## Ag2Ga2Se3S (C2), Zn at an interstitial site (Zn_i)
the study of a defect (r2SCAN, against HSE06's band edges) results
mid-gap defect formation energy in the most favourable chemical-potential limit: 2.10 eV
interstitial E_f at EF = Eg/2 (elemental chemical potential): 0.93 eV

## Bi3ScO6 (R-3), interstitial Al
the study of a defect (r2SCAN, against HSE06's band edges) results
mid-gap defect formation energy in the most favourable chemical-potential limit: 2.02 eV
interstitial E_f at EF = Eg/2 (elemental chemical potential): -3.15 eV

## PrTeI (Pmmn), interstitial N
the study of a defect (r2SCAN+rVV10, against HSE06's band edges, with one trapped carrier's self-interaction removed) results
mid-gap defect formation energy in the most favourable chemical-potential limit: 1.89 eV
interstitial E_f at EF = Eg/2 (elemental chemical potential): 0.86 eV

## antifluorite Mg2C, Co at an interstitial site (Co_i)
the study of a defect (r2SCAN, against HSE06's band edges) results
mid-gap defect formation energy in the most favourable chemical-potential limit: 2.48 eV
interstitial E_f at EF = Eg/2 (elemental chemical potential): 2.48 eV

## Cu3PSe4 (Pmn21), Cl at an interstitial site (Cl_i)
the study of a defect (r2SCAN, against HSE06's band edges) results
mid-gap defect formation energy in the most favourable chemical-potential limit: 2.31 eV
interstitial E_f at EF = Eg/2 (elemental chemical potential): 1.11 eV

## Ca2Ga2O5 (Ima2), Na-for-Ca substitution (NaCa)
the study of a defect (r2SCAN, against HSE06's band edges, with one trapped carrier's self-interaction removed) results
mid-gap defect formation energy in the most favourable chemical-potential limit: 0.20 eV
defect formation energy E_f (most stable site, EF at mid-gap, growth conditions favoring the defect): 0.20 eV

## wurtzite AlN (P63mc), Fe on Al's site
the study of a defect (r2SCAN, against HSE06's band edges) results
mid-gap defect formation energy in the most favourable chemical-potential limit: 1.44 eV

## Ge-I, substitutional As (AsGe)
the study of a defect (r2SCAN, against HSE06's band edges) results
mid-gap defect formation energy in the most favourable chemical-potential limit: 0.60 eV

## RbNa2Bi (Pmmn), interstitial Cu
the study of a defect (r2SCAN+rVV10, against HSE06's band edges) results
mid-gap defect formation energy in the most favourable chemical-potential limit: 0.88 eV
interstitial E_f at EF = Eg/2 (elemental chemical potential): 0.88 eV

## YAl7N8 (Cm), Sr-for-Y substitution (SrY)
the study of a defect (r2SCAN, against HSE06's band edges, with one trapped carrier's self-interaction removed) results
mid-gap defect formation energy in the most favourable chemical-potential limit: 1.91 eV

## AgTaP2O6(P2O7) (P212121), Be at an interstitial site (Be_i)
the study of a defect (r2SCAN, against HSE06's band edges, with one trapped carrier's self-interaction removed) results
mid-gap defect formation energy in the most favourable chemical-potential limit: 1.86 eV
interstitial E_f at EF = Eg/2 (elemental chemical potential): -2.81 eV

## SnNbO4 (Cm), H at an interstitial site (H_i)
the study of a defect (r2SCAN, against HSE06's band edges, with one trapped carrier's self-interaction removed) results
mid-gap defect formation energy in the most favourable chemical-potential limit: 0.71 eV

## Cd3ZnTe4 (I-42m), Na-for-Cd substitution (NaCd)
the study of a defect (r2SCAN+rVV10, against HSE06's band edges) results
mid-gap defect formation energy in the most favourable chemical-potential limit: 0.45 eV

## AsS (Pbcn), interstitial C
the study of a defect (r2SCAN+rVV10, against HSE06's band edges) results
mid-gap defect formation energy in the most favourable chemical-potential limit: 2.76 eV
interstitial E_f at EF = Eg/2 (elemental chemical potential): 2.76 eV

## ZnMo2O7 (P21), Cu-for-Zn substitution (CuZn)
the study of a defect (r2SCAN, against HSE06's band edges) results
mid-gap defect formation energy in the most favourable chemical-potential limit: -0.02 eV

## α-HgS, P-for-S substitution (PS)
the study of a defect (r2SCAN+rVV10, against HSE06's band edges) results
mid-gap defect formation energy in the most favourable chemical-potential limit: 0.88 eV